| formula | space group | case | functional | remark | result |
|---|---|---|---|---|---|
| Ge (Fd-3m) with Cd on 1.56% of the Ge sites (6.8×10²⁰ cm⁻³) | - | periodic array of neutral dopants, at the undoped r2SCAN lattice, no spin-orbit coupling, conduction band edge taken at L | r2SCAN meta-GGA | not checked against measurements; the band is ill-defined at some k-points; the Fermi level is uncertain | VBM position above E_F 0.430 eV; height of the conduction-band minimum (CBM) above the Fermi energy 0.675 eV |
| gaseous La(NMe2)3 | - | name: tris(dimethylamido)lanthanum | r2SCAN-D4//ωB97X-D3(BJ) | not checked against measurements | ionization energy without geometry relaxation 6.25 eV; adiabatic ionisation energy 6.24 eV; vertical electron affinity (VEA) 0.32 eV; adiabatic EA 0.45 eV; vertical electron detachment energy of the anion 0.50 eV |
| TiSi2 | Cmcm | V_Ti–P complex, P next to 8 Si | r2SCAN meta-GGA | not checked against measurements; the lowest interstitial has a host atom off its site, which may take a high barrier to reach; in the undisturbed crystal it would dissolve less, bind to vacancies more strongly and perhaps move faster | interstitial P–vacancy binding energy without zero-point correction (positive = attractive) 2.81 eV; interstitial P–vacancy binding energy including zero-point energy (positive = attractive) 2.81 eV |
| adsorbate-free rutile-type SnO2(110) | - | ordered monolayer of the thiol C6H6S (R-SH → RS* + H*, R = phenyl, H* on a surface anion), 4.66 molecules per nm², 2 per cell | optB88-vdW on rev-vdW-DF2 geometries | this kind of calculation missed its lab check; sensitive to the slab's thickness; such changes were mostly too negative; may be far off, as the layer closes the slab's gap | work function change upon coating (vacuum level shift, no band bending) -2.30 eV |
| Si0.5Ge0.5(100)-(2×1):Cl with one Cl per dimer atom | - | C atom (bonded to H and 2 C; one of 5 alike) of intact adsorbed aniline, coverage 0.82 per nm² | HSE06 ΔSCF on r2SCAN+rVV10 geometries | not checked against measurements; one random arrangement of the alloy | C 1s binding energy shift referenced to the C bonded to H and 2 C in gas-phase C6H5NH2, average of 5 such atoms 0.42 eV |
| monoclinic ZrO2 | P21/c | Cl on O's site next to Sr on Zr's site, charge -2, spin 1/2, on the O site with 3 Zr at a mean 2.09 Å, about C1 symmetry, nucleus: Cl with 2 Zr at 2.45 to 2.49 Å, 2 O at 2.60 to 2.68 Å and 1 Sr at 2.74 Å, part of the defect, 2.49 Å from the atom with the most spin | HSE06 hybrid DFT | the isotropic part lacks core polarization; in a test radical the isotropic part was over 25% off the all-electron value | Fermi contact term for ³⁵Cl -2.31 MHz; A_aniso(³⁵Cl) (A∥ = A_iso + 2A_aniso) 0.40 MHz |
| AlN (P63mc) with O on 6.25% of the N sites (3.0×10²¹ cm⁻³) | - | periodic array of neutral dopants, at the undoped r2SCAN lattice, no spin-orbit coupling | LAK on r2SCAN geometries | not checked against measurements | ΔE_V on doping (host-core aligned) -0.136 eV; Bloch spectral weight of the VB edge 96 %; O character of the VBM 1.5 %; ΔE_CBM (doped minus undoped, host cores aligned) -0.770 eV; Bloch spectral weight of the CB edge 70 %; O-projected weight of the conduction-band edge 13 % |
| hydroxylated wz-ZnO(0001) with 5.6 bridging OH per nm² | - | reaction O-Ga(NMe2)2* + H2O → O-Ga(NMe2)(OH)* + HNMe2 (co-reactant's ligand exchange; following O-H* + Ga(NMe2)3 → O-Ga(NMe2)2* + HNMe2; the grafted Ga is bonded to one O and one OH of the surface), 1.08 nm² cell | r2SCAN+rVV10 | this method missed its lab check on barriers; a higher saddle may lie on the way; a lower path may exist; the barrier may be largely the molecule's release from another site; the polar slab has an unscreened field | energy barrier measured from the adsorbed state 1.23 eV; ΔE‡ measured from the infinitely separated reactants -0.12 eV; reverse barrier from the adsorbed products 0.63 eV |
| amorphous Al2O3/amorphous In3GaZn2O8 heterostructure | - | O atom (bonded to 1 H at 0.99 Å, 1 Al at 1.99 Å, 1 Zn at 2.07 Å and 1 In at 2.39 Å; bonded to the added H; 0.7 Å into the amorphous In3GaZn2O8 from the interface) at an In vacancy with added 2 H (charge +1; 1.5 Å into the amorphous In3GaZn2O8 from the interface) in a stack | PBEsol ΔSCF on HSE06 geometries | atoms' shifts narrowly missed their lab check; one small model of the interface; includes a wider rearrangement of the stack | O 1s XPS peak shift toward higher binding energy from the average position inside the amorphous In3GaZn2O8 before the defect is introduced 1.30 eV; initial-state contribution to the O 1s core-level shift relative to the mean line position inside defect-free amorphous In3GaZn2O8 0.35 eV; O 1s final-state shift, referenced to the mean peak position in the interior of the pristine amorphous In3GaZn2O8 0.95 eV |
| F-bearing amorphous Al2O3, rearranged | - | one impact of a neutral 15 eV Ar atom, incident along the normal, aimed at a point 0.1 Å from the highest Al atom, on a line that passes 0.84 Å from F 1.3 Å above the top and 0.10 Å from Al at the top, slab at 0 K, at the moment of the greatest force on the projectile | r2SCAN molecular dynamics | one trajectory, not a mean; a learned potential made the glass | force on the bombarding species 14.4 eV/Å; projectile–nearest F distance 1.78 Å; signed depth of the projectile from the uppermost host atom (positive downward) -2.66 Å; projectile kinetic energy 9.09 eV |
| vitreous HfSiO4 | - | reaction Si-O + HCl → Si-Cl + H-O of one molecule with one Si-O bond, at one 1.65 Å bond picked as typical, with the attacked Si bonded to 4 O, and the leaving O to 1 Si and 2 Hf at angles of 125° and 137° to the bond, at the transition state | r2SCAN+rVV10 | a learned potential made the glass; the highest of 2 saddles; leaves out any barrier to the bond's final parting | partial charge of the attacked silicon from Bader analysis 3.19 e; Bader charge of the leaving oxygen -1.43 e; atoms-in-molecules (AIM) net charge of the molecule's chlorine -0.74 e; Bader charge q(H) of the transferred atom 0.65 e |
| bare Mo(110) | - | C atom (bonded to H and C, and to 3 Mo of the surface; one of 2 alike) of intact adsorbed C2H2, coverage 0.89 per nm² | r2SCAN ΔSCF on r2SCAN+rVV10 geometries | - | C 1s binding energy (referenced to the Fermi level, calibrated to one measured line) 283.54 eV |
| zinc-blende InP | F-43m | C on P's site next to Cd on In's site, charge -1, spin 1/2, about C3v symmetry, nucleus: In with 4 P at 2.55 to 2.56 Å, 4.68 Å from the atom with the most spin, mean of 3 alike | r2SCAN on HSE06 geometries | - | spin density integrated over the atom's Voronoi cell -0.001 electrons |
| C_O point defect close to the interface of amorphous HfO2 on amorphous InGa3Zn2O8 | - | 6.8 Å into the amorphous InGa3Zn2O8 from interface 2 | TASK | one site in one model; a metastable level in HSE06; the glass itself may hold the carrier; the same calculation in HSE06 missed its lab check | 0/-1 trap level above the valence band edge of amorphous InGa3Zn2O8 2.21 eV |
| zinc-blende GaAs | - | tantalum in an interstitial position (Ta_i), charge +1, spin 1, about C3v symmetry, nucleus: Ga with 4 As at 2.44 to 2.45 Å, 4.7 Å from the atom with the most spin, mean of 6 alike | PBEsol on HSE06 geometries | - | spin density integrated over the atom's Voronoi cell 0.009 electrons |
| α-AlF3(01-12) at the hexacoordinated surface site | - | ligand transfer F* + Al(C2H5)3 → C2H5* + AlF(C2H5)2, which hands C2H5 to a top Al atom (originally bonded to 6 F), 1.92 nm² cell | rev-vdW-DF2//r2SCAN+rVV10 | not checked against measurements | ΔE of the deepest bound state found vs. the separated reactants -1.91 eV |
| surface obtained by adsorbing 9.3 HBr per nm² on the bare (111) face of bixbyite-structured Y2O3 | - | 1.94 nm² cell | r2SCAN+rVV10 | a rebuilt layer, which a real surface needn't reach; from a provisional projection | average ICOHP of the intact Y–O back bonds before surface modification (lifted surface Y bonded to 3 added Br) -4.32 eV; mean ICOHP of unbroken Y–O backbonds after surface modification (lifted surface Y bound to 3 added Br) -3.52 eV |
| NaTaO3 with the perovskite structure | - | (001) film at +2% biaxial strain, space group Cm, pseudocubic axes a ≤ b | DFT (PBEsol) | the same calculation in PBEsol on the r2SCAN+rVV10 structure missed its lab check | electronic dielectric constant along a 5.08; ε_∞ (E ∥ b) 5.21; ε^∞_cc 5.19 |
| Mg at the coherent interface of Cu(111) with two sheets of h-BN | - | substituting on the most open Cu site, one solute atom per 0.66 nm², matched at 1:1 surface cells, rotated by 0°, BN strained by 0.7% and 0.7% | r2SCAN+rVV10 | not checked against measurements; an idealized interface, with no sites tried inside the BN | solute binding energy relative to a substitutional site in bulk Cu, negative if bound -0.53 eV |
| Mo3Si | Pm-3n | diffusion of interstitial helium, under 1 bar of He, as if the solution stayed dilute and no compound formed | r2SCAN + harmonic transition-state theory | not checked against measurements | base-10 logarithm of the permeability in atoms per meter per second at 100 °C -63.9; base-10 logarithm of the permeability in atoms per meter per second at 400 °C -28.3; base-10 logarithm of the permeability in atoms per meter per second at 800 °C -11.7 |
| second intermediate in the aqueous cleavage of the Si-O bond of Si(OSi(OH)3)F2-OSi(OH)3 (a cluster model of SiO2) by HF2⁻ | - | 3 further explicit waters, etchant at 1 mol/L, associative path; at this point: adduct | ωB97M-V/SMD//B3LYP-D4 | - | WBI(Si–O_leaving) 0.47; IAO-derived charge of the silicon center 1.95 e; leaving O atom charge (IAO) -0.99 e |
| amorphous Al2O3 on amorphous InGaZn4O7 | - | Al atom (bonded to 5 O at 1.82 to 1.92 Å; 4.6 Å from the defect's centre; 2.2 Å into the amorphous Al2O3 from the interface) at an O vacancy with added H (charge +3; 2.6 Å into the amorphous Al2O3 from the interface) in a stack | HSE06 hybrid DFT | one small model of the interface; includes a wider rearrangement of the stack; atoms move off their sites; the passivant doesn't stay bonded at the defect | IAO-derived net atomic charge q(Al) in the ground state 1.25 e |
| 3C-SiC | F-43m | Ru on Si's site, 3C polytype, charge +1, spin 1/2, about D2d symmetry, nucleus: C with 4 Si at 1.88 to 1.89 Å, 3.63 Å from the atom with the most spin, mean of 4 alike | HSE06 hybrid DFT | - | isotropic HFCC for ¹³C 2.21 MHz; ¹³C anisotropic hyperfine parameter b (A∥ = a + 2b) 0.81 MHz; spin density integrated over the atom's Voronoi cell 0.004 electrons; p-projected spin magnetization within the atom's PAW sphere 0.003 electrons |
| freestanding HfO2 membrane with (011) faces and 8 cation layers, derived from the polar oIII polymorph (Pca2_1) | - | polar axis c, with 4 H2O taken up on each face and 1 × (H⁺ taken off on the positive face and H⁺ added on the negative face) per 37 Å² cell | one-shot HSE06 on r2SCAN+rVV10 orbitals and geometries | this method missed its lab check; some molecules are loosely bound and turn easily; sensitive to the arrangement of H; the k-mesh can miss a band edge | ionisation energy from the bulk band edge (polarisation's negative face) 7.06 eV |
| gas-phase reaction MoO2(acac)2 + SiH3NHSiH3 → MoO(N(SiH3)2)(acac)2(OH) | - | second reactant: a molecular model of an imide bridge; surface modeled: silicon nitride; acac: acetylacetonate | ωB97M-V//ωB97X-D3(BJ) | not checked against measurements; part of the path wasn't followed, so the barrier may be higher | enthalpy barrier at 298 K with respect to the free reactants on the singlet potential energy surface 121.5 kJ mol⁻¹ |
| bare diamond(100), with symmetric dimers (2×1) | - | Mo atom (bonded to 2 O and 2 Cl, and to 2 C of the surface) of intact adsorbed MoO2Cl2, coverage 0.99 per nm² | r2SCAN ΔSCF on r2SCAN+rVV10 geometries | its lab check passed, but had no case like this; partly dissociated, with a bond stretched by over 18%; its calibration, in a metal, may not carry over; less sure, as electrons probably drifted into a level that the hole pulls down; less sure for a transition metal in a compound | Mo 3d5/2 BE (vs. E_vac of the adsorbate-free surface, one-point calibration to experiment) 236.28 eV |
| AlN(10-10), with one OH on each top Al and one H on each top N | - | N atom (in C8H25HfN4; bonded to 2 C and Hf; one of 3 alike) of reacted Hf(NMe2)4 (split into C6H18HfN3 (on O) and C2H7N (with H from the slab, with no bond to the surface)), coverage 1.08 per nm² | r2SCAN ΔSCF on r2SCAN+rVV10 geometries | not checked against measurements; the surface is metastable, as it has a lower form; other products may be lower | ΔE_B(N 1s) vs. N bonded to 2 C and 1 Hf in Hf(NMe2)4(g) -1.30 eV; initial-state N 1s CLS vs N bonded to 2 C and Hf in Hf(NMe2)4(g) -0.49 eV; core-hole screening contribution to the N 1s core-level shift with respect to N bound to 2 C and Hf in gas-phase TDMAH -0.81 eV |
| amorphous-phase Ga2O3 | - | Ga atom (bonded to 5 O at 1.87 to 1.97 Å), defect-free, quenched sample 7 | r2SCAN meta-GGA | such values missed their lab check; a learned potential made the glass; the sign means little, as η is near 1 | ⁷¹Ga NMR quadrupolar coupling parameter C_Q 12.8 MHz; EFG tensor asymmetry 0.95 |
| ZrHfO4 | Pc | scandium substituting for hafnium adjacent to nitrogen substituting for oxygen (Sc_Hf–N_O), polar orthorhombic phase, Hf and Zr in alternate (001) planes, charge +3, spin 1/2, on the O site with 2 Hf and 1 Zr at a mean 2.11 Å, about C1 symmetry, nucleus: Sc with 6 O at 1.96 to 2.25 Å and 1 N at 2.29 Å, part of the defect, 2.29 Å from the atom with the most spin | HSE06 hybrid DFT | not checked against measurements | ⁴⁵Sc quadrupolar coupling constant C_Q -31.7 MHz; asymmetry parameter of the electric-field-gradient (EFG) tensor 0.49 |
| surface reaction CH3N(C)CHCNC_ads → CH3N(C)CHC_ads + CN_ads over Co(0001) | - | - | RPBE//rev-vdW-DF2 | not checked against measurements | ΔE_rxn (species adsorbed separately) -0.33 eV |
| amorphous In-Ga-Zn-O (In:Ga:Zn = 3:2:1) | - | O atom (bonded to 3 In and 1 Ga at 1.91 to 2.29 Å), defect-free, quenched sample 7 | HSE06 on r2SCAN geometries | such values missed their lab check; a learned potential made the glass | C_Q (e²qQ/h) of ¹⁷O 3.29 MHz |
| amorphous In-Ga-Zn-O (In:Ga:Zn = 2:3:1) | - | In atom (bonded to 6 O; 2.87 Å from the defect) at interstitial H (charge +1; as a hydroxyl; nearest metals Ga at 2.5 Å, In at 2.6 Å, Ga at 2.7 Å, In at 2.9 Å and Ga at 2.9 Å) | r2SCAN meta-GGA | not checked against measurements; a learned potential made the glass; without the cell's charged background, about 0.2 eV higher per unit of positive charge; with the core hole its sign may differ | initial-state contribution to the In 1s binding energy shift from the average over In atoms in the defect-free film 0.06 eV; In 1s BE shift (initial state only, same atom, defective minus pristine) -0.05 eV |